{"formula": "InAlAsSb", "sg": "Pmm2", "xc": "MACE-MPA-0 (machine-learned potential)", "remark": "without LO-TO splitting", "highest optical phonon frequency at Γ [cm⁻¹]": 310}
{"formula": "HfMoSe2Te2", "sg": "P3m1", "xc": "hybrid DFT (HSE06)", "computed electronic band gap [eV]": 0.00}
{"formula": "AgHfPO5", "sg": "C2/c", "xc": "DFT (r2SCAN)", "bulk modulus B [GPa]": 102}
{"formula": "zinc-blende CdS", "case": "uniaxial strain ∥ [001]: -1%", "xc": "DFT-PBEsol", "computed electronic band gap [eV]": 0.99, "lab value": "unstrained CdS (sphalerite, F-43m): band gap 2.42 eV (298 K)"}